Computed values

Compound, Space group, Case, Theory, Result
CdHgSeTe, P3m1, "Sb substituting for Se (site 1 of 3), 1 in 9", r2SCAN meta-GGA, unit-cell parameter a 4.508 Å; c 22.12 Å; mean dopant–neighbour distance over the 4 closest atoms 2.731 Å; volumetric strain based on volume per atom 0.686 %
Pb8 S1 Se6 Te1, "Cmmm, No. 65", -, r2SCAN meta-GGA, unit-cell parameter a 8.760 Å; unit cell dimension b 24.80 Å; c 4.380 Å
Co1 Cu4 Ni5, "P4/mmm, No. 123", -, DFT (PBEsol), unit-cell parameter a 2.468 Å; c 17.57 Å
hexagonal Ta2N, "P-31m, No. 162", "Na replacing Ta, 1 in 18", r2SCAN meta-GGA, unit-cell parameter a 5.295 Å; c 4.926 Å; mean dopant–neighbour distance over the 3 closest atoms 2.247 Å; volumetric strain based on volume per atom 0.349 %
MgSiO3 post-perovskite, Cmcm, "Mn substituting for Si, 1 in 6", HSE06 hybrid DFT, unit-cell parameter a 2.702 Å; unit cell dimension b 9.104 Å; c 6.690 Å; mean dopant–neighbour distance over the 6 closest atoms 1.881 Å; volumetric strain based on volume per atom 1.818 %
In1 Pd3, "Pm-3m, No. 221", "Be replacing In, 1 in 8", r2SCAN meta-GGA, unit-cell parameter a 3.975 Å; mean dopant–neighbour distance over the 12 closest atoms 2.742 Å; volumetric strain based on volume per atom -1.748 %
TiNb3CN3, R3m, -, r2SCAN meta-GGA, unit-cell parameter a 3.106 Å; c 30.48 Å; density 7.445 g/cc; mean nearest-neighbour (NN) spacing 2.160 Å; minimum interatomic distance 2.086 Å
Ga5 Pd2 Sr1, "Immm, No. 71", "La replacing Sr, 1 in 4", r2SCAN meta-GGA, unit-cell parameter a 4.125 Å; unit cell dimension b 7.198 Å; c 10.06 Å; mean dopant–neighbour distance over the 12 closest atoms 3.352 Å; volumetric strain based on volume per atom -0.559 %
Hf1 P1 Ti1, "P31m, No. 157", "Zr replacing Hf, 1 in 9", r2SCAN meta-GGA, unit-cell parameter a 6.778 Å; c 3.628 Å; mean dopant–neighbour distance over the 11 closest atoms 2.891 Å; volumetric strain based on volume per atom 0.294 %
Bi1 Br1, "P-1, No. 2", "Sn replacing Bi (site 3 of 4), 1 in 16", r2SCAN+D3(BJ), unit-cell parameter a 4.264 Å; unit cell dimension b 7.062 Å; c 19.62 Å; mean dopant–neighbour distance over the 3 closest atoms 2.939 Å; volumetric strain based on volume per atom 0.128 %
C1 In2 Ti4, "I41/amd, No. 141", -, r2SCAN meta-GGA, unit-cell parameter a 4.203 Å; c 25.83 Å; density 6.306 g/cc; mean nearest-neighbour (NN) spacing 2.346 Å; minimum interatomic distance 2.102 Å
Al3 Ga1 P3 Sb1, "R3m, No. 160", "As replacing P, 16.7% As", HSE06 hybrid DFT, unit-cell parameter a 8.021 Å; c 9.814 Å; mean dopant–neighbour distance over the 4 closest atoms 2.463 Å; volumetric strain based on volume per atom 1.412 %